| compound | symmetry | method | remark | mixing energy relative to ZrTiS2Se2 and HfTiS2Se2 in the P2/m structure [meV atom⁻¹] |
|---|---|---|---|---|
| HfZrTi2S4Se4 | C2/m | r2SCAN+D3(BJ) | doubtful: the cell and its end members may not have kept one structure | 0.194 |